Task: estimate the rev-vdW-DF2 result for CH₃CH(CH₃)NC(CH₃)O adsorbed on the Cu (111) facet.
Answer: Bader net charge Q_ads -0.57 e, work function shift on adsorption at 1 adsorbate per 0.9 nm² -1.27 eV and highest adsorbate normal-mode frequency (harmonic approximation) 3060 1/cm

Task: estimate the DFT-r2SCAN result for a Ga atom (bonded to 5 O; 2.51 Å from the defect) at interstitial H (charge +1; as a hydroxyl; nearest metals Ga at 2.5 Å, In at 2.8 Å, In at 2.9 Å, In at 3.0 Å and In at 3.0 Å) in amorphous InGaZnO4 of low density (4.75 g/cm³) (remark: not checked against measurements; a learned potential made the glass; includes a lasting rearrangement of the glass; without the cell's charged background, about 0.2 eV higher per unit of positive charge; with the core hole its sign may differ).
Answer: initial-state Ga 1s core-level shift (CLS) from the mean Ga binding energy in the defect-free film 0.07 eV and initial-state ΔBE(Ga 1s) vs. the same atom without the defect 0.17 eV

Q: What does r²SCAN+rVV10 with PBEsol's Born charges and ε∞ give for CaTiO₃ (perovskite) ((001) film at +2% biaxial strain, space group Pmn21, pseudocubic axes a ≤ b, single domain at 0 K and fixed strain) (remark: this method missed its lab check; the cell is polar, so this may be a frozen ferroelectric's response; r2SCAN+rVV10 overestimates undoped CaTiO3's permittivity)?
A: The average static dielectric constant is 71.7, the through-thickness static relative permittivity is 78.9, the static relative permittivity along the a axis is 68.1, the static dielectric tensor component ε_bb is 68.1 and the static permittivity parallel to the c axis is 78.9.

Task: estimate the PBEsol on HSE06 geometries result for C on O's site next to N on O's site in alpha-Al2O3 in R-3c (charge +1, spin 1, about C1 symmetry, nucleus: Al with 5 O at 1.86 to 1.98 Å and 1 N at 1.96 Å, 2.76 Å from the atom with the most spin) (remark: the ground state is unsure).
Answer: e²qQ/h of ²⁷Al 3.15 MHz and net spin within the atom's Voronoi cell 0.030 electrons